Computed values

According to DFT (r2SCAN), grain boundary diffusion of Ga along the Σ5 (210)[001] symmetric tilt grain boundary in fcc Rh (remark: this method missed its lab check) has an Em(Ga_Rh–V_Rh) along [001] of 1.17 eV, an Em(Ga_Rh–V_Rh) along [12̄0] of 1.45 eV, an energy barrier for Ga interstitial or interstitialcy migration along [001] of 1.17 eV and an energy barrier for Ga interstitial or interstitialcy migration along [12̄0] of 1.72 eV.
At the DFT (r2SCAN) level, Ga diffusion along the coincidence interface of Rh(111) with O-terminated α-quartz SiO2(0001) (matched at 13:4 surface cells, rotated by 13.9°, SiO2 strained by -1.5% and -1.5%) (remark: this method missed its lab check; an idealized interface) shows an Em(Ga_Rh–V_Rh) along [1̄01] of 2.07 eV, an Em(Ga_Rh–V_Rh) along [12̄1] of 2.07 eV, an energy barrier for Ga interstitial or interstitialcy migration along [1̄01] of 1.56 eV and an energy barrier for Ga interstitial or interstitialcy migration along [12̄1] of 1.56 eV.